Simulation summary

[GGA-PBEsol] lithium nickel palladium arsenide (Li4NiPdAs4) (space group C2/m): average DOS within approximately ±0.2 eV of the Fermi level = 0.195 states/eV per atom
[GGA-PBE] Ge1 S3 Se1 Sn1 (space group Ima2), -1.5% equibiaxial strain in (001): strain energy per atom = 2.879 meV/atom, ⟨σ_∥⟩ (tension positive) = -1.337 GPa